compound & case & functional & max. bond angle F-Nb-S [degrees] \\
\hline
gaseous NbF5(SMe2) & name: (dimethyl sulfide)pentafluoroniobium & ωB97X-D3(BJ) & 178 \\